Calculated properties

tetragonal GaCuPt2Sr(100) (No. 119), 6.3 Å thick
functional: r2SCAN+SOC
remark: doubtful: it includes the strain energy of another functional's geometry
γ_surf: 1.11 J/m2

trigonal Hf2CN4(10-11) (No. 164), 14.2 Å thick
functional: HISS+SOC
ionization energy: 6.64 eV

rhombohedral IGZO (No. 160), substitutional Nb on the In site, 1 of 4 replaced
functional: LDA
remark: doubtful: the moment doesn't fit the electron count, so bands are partly filled on this k-mesh
calculated max. energy gap near E_F: 1.368 eV
calculated HOMO-LUMO energy gap ΔE_HL: 0.000 eV
observed: undoped InGaZnO4 (phase not stated): band gap = 3.4 eV

InGa3BP5 (R3m)
functional: r2SCAN
lattice parameter a: 3.798 Å
cell parameter along the c axis: 47.04 Å

W3MoS7Te (P3m1), Bi substituting for Te, 1 in 4
functional: LDA
calculated HOMO-LUMO energy gap ΔE_HL: 0.000 eV

tetragonal Ir2MgO6(001) (No. 136), 9.3 Å thick
functional: r2SCAN
⟨d_NN⟩: 1.874 Å
film thickness measured between the outermost atomic centers: 8.790 Å
shortest interatomic distance d_min: 1.772 Å

monoclinic W2Se3Te (No. 6), isolated sheet, 2 monolayers
functional: r2SCAN+rVV10
density of electronic states g(E) within roughly 0.2 eV on either side of the Fermi level: 0.120 states/eV per atom

hexagonal Ti3Hf3GeSi2(10-10) (No. 189), 6.0 Å thick
functional: r2SCAN
γ_surf: 2.59 J/m2

tetragonal Al3Co4Ta (No. 139)
functional: PBEsol
density of electronic states g(E) within roughly 0.2 eV on either side of the Fermi level: 0.390 states/eV per atom
spin polarization ratio near the Fermi energy: 45.81 %
G_H: 107.8 GPa
Hill-averaged Young's modulus: 274.8 GPa
C11: 360.1 GPa
C12: 96.39 GPa

orthorhombic PtTa(110) (No. 51), 9.5 Å thick
functional: r2SCAN
density of electronic states g(E) within roughly 0.2 eV on either side of the Fermi level: 0.900 states/eV per atom

rhombohedral Al2PtSr (No. 166), neutral vacancy on the Sr sublattice, simulation box of 32 atoms
functional: HSE06
density of electronic states g(E) within roughly 0.4 eV on either side of the Fermi level: 0.376 states/eV per atom

Mg2Pb2S3Se (Pm), Cl substituting for S (site 3 of 3), 1 in 12
functional: HSE06
remark: doubtful: it includes the strain energy of another functional's geometry
ΔE_sub: 0.50 eV

Sn2Si3 (Cm), Sb substituting for Sn (site 1 of 4), 1 in 12
functional: r2SCAN+SOC
remark: doubtful: it includes the strain energy of another functional's geometry
ΔE_sub: 0.71 eV

Sc2InN3 (P2/m), neutral In-on-Sc antisite (site 1 of 3), 24-atom cell, from the pure elements
functional: PBEsol
defect formation energy: 4.43 eV

MgAu2O4 (C2/c), neutral Mg vacancy, 28-atom cell, from the pure elements
functional: r2SCAN
defect formation energy: 8.64 eV

orthorhombic Sn2Sc8SeS5 (No. 71)
functional: PBEsol
enthalpy of formation: -1.56 eV per atom